Simulation summary

## ordered Ta0.5Nb0.5C [R3m], neutral vacant Nb site, 28-atom cell, from the pure elements
HSE results
remark: doubtful: it includes the strain energy of another functional's geometry
formation enthalpy: 6.98 eV

## La2RhIn8 [P4/mmm], Ag substituting for In (site 2 of 3), 12.5% Ag
GGA-PBEsol results
remark: doubtful: the average over energy may be far from the value at the Fermi level itself, and can even change the other way
electronic density of states near the Fermi level (within about 0.4 eV): 0.455 states/eV per atom

## BaCuSi [P4/nmm], neutral H interstitial, 24-atom cell
GGA-PBEsol results
electronic density of states near the Fermi level (within about 0.4 eV): 0.538 states/eV per atom

## intermetallic RuCu3Zn4 [P4/mmm], Ag at the Zn position, 1 in 16
GGA-PBEsol results
substitutional energy: 0.61 eV

## Ta4Cr7Mo [P2/m], far pair
HISS results
electronic density of states near the Fermi level (within about 0.4 eV): 0.520 states/eV per atom

## Ir2O2F3, (001)-oriented film, about 11 Å thick (on the ordered crystal's own axes), with Br for the outermost F
DFT-LDA results
vacuum work function: 6.05 eV

## ordered Hf0.5Zr0.5Ta2 [F-43m], neutral vacant Ta site, 24-atom cell, from the pure elements
r²SCAN results
formation enthalpy: 1.32 eV

## In2Ga4Te3S3, Bi at the Te position (next to 3 Ga) in a sheet, 1 in 9
GGA-PBEsol results
remark: doubtful
vacuum work function: 5.32 eV

## SnGe4C [I-4m2]
GGA-PBEsol results
electronic density of states near the Fermi level (within about 0.2 eV): 0.250 states/eV per atom

## Hf4GaAlN2 [P-6m2], neutral Ga-on-Al antisite, 32-atom cell
vdW-DF2 results
electronic density of states near the Fermi level (within about 0.4 eV): 0.327 states/eV per atom

## MgY2GeO6 [R-3], neutral vacant Ge site, 40-atom cell
HSE results
calculated widest DOS gap near the Fermi level EF: 4.593 eV
calculated HOMO-LUMO gap: 0.583 eV
M_tot per cell: 4 Bohr magnetons
largest atomic spin magnetic moment: 0.512 Bohr magnetons

## intermetallic Pd2NiAu3Sn6(110) surface [C2/m], 4.0 Å film
r²SCAN results
E_surf: 0.78 J m-2